Calculations on a La4PdZn(101) slab (space group #124) (film thickness 7.0 Å) with GGA-PBEsol yield an avg. NN distance r_NN of 2.981 Å, a film thickness (nucleus to nucleus) of 5.293 Å and a shortest nearest-neighbor distance of 2.889 Å.
Calculations on a gamma′-trinickel aluminide(311) slab (film thickness 6.4 Å) with DFT-LDA (remark: doubtful: it includes the strain energy of another functional's geometry) yield an E_surf of 2.8 J/m^2.
With r2SCAN+rVV10, we obtain for Sr6Zn5Al (space group P2/m) a DOS within ~0.4 eV of E_F of 0.651 states/eV per atom.
With r2SCAN meta-GGA, we obtain for Li3AsSSe3 (space group #8) (remark: doubtful: the cell isn't fully relaxed) a theoretical bandgap energy of 1.9 eV.